an adlayer of CH3 on Al/Cu-terminated θ-CuAl2(101) (simulation cell of 1.41 nm² in the surface plane) was studied in rev-vdW-DF2 (remark: not checked against measurements; at best metastable in rev-vdW-DF2), where its average binding energy per adsorbate at 8.5 per nm², with negative meaning bound equals -1.91 eV and its average binding energy per adsorbate at 9.9 per nm², with negative meaning bound equals -1.80 eV.
Within r²SCAN+rVV10//rev-vdW-DF2, NO adlayer on the Rh(100) surface (simulation cell of 1.16 nm² in the surface plane) is found to have an average binding energy per adsorbate at 0.9 per nm², with negative meaning bound of -2.83 eV, an average binding energy per adsorbate at 3.4 per nm², with negative meaning bound of -2.85 eV, an average binding energy per adsorbate at 5.2 per nm², with negative meaning bound of -2.78 eV, an average binding energy per adsorbate at 6.9 per nm², with negative meaning bound of -2.77 eV, an average binding energy per adsorbate at 8.6 per nm², with negative meaning bound of -2.74 eV and an average binding energy per adsorbate at 10.3 per nm², with negative meaning bound of -2.67 eV.
Within optB88-vdW//rev-vdW-DF2, an adlayer of NO on Al-terminated Ni2Al3(10-11) (1.21 nm² cell) (remark: not checked against measurements; the surface itself rearranges; at best metastable in rev-vdW-DF2) is found to have an average binding energy per adsorbate at 5.8 per nm², with negative meaning bound of -3.99 eV.
Within RPBE//rev-vdW-DF2, MoO2 adlayer on the Mo(111) surface (simulation cell of 1.2 nm² in the surface plane) (remark: not checked against measurements) is found to have an average binding energy per adsorbate at 8.3 per nm², with negative meaning bound of -4.79 eV, an average binding energy per adsorbate at 10.0 per nm², with negative meaning bound of -4.53 eV, an average binding energy per adsorbate at 10.8 per nm², with negative meaning bound of -4.37 eV and an average binding energy per adsorbate at 11.6 per nm², with negative meaning bound of -4.13 eV.